First-principles data

Compound  Symmetry  Method  Result
LiAlTe₂  No. 122  r2SCAN  mean atomic volume 30.2 Å3/atom
Ti₃In₂  No. 83  r2SCAN  formation enthalpy -0.23 eV atom⁻¹
Sn2Sb2Te5  P-3m1  r²SCAN+rVV10  shear modulus 24 GPa; Young modulus 58 GPa
ordered ZnTe₀.₈₇₅S₀.₁₂₅  No. 216  r2SCAN  electronic contribution to the dielectric constant from r2SCAN 7.65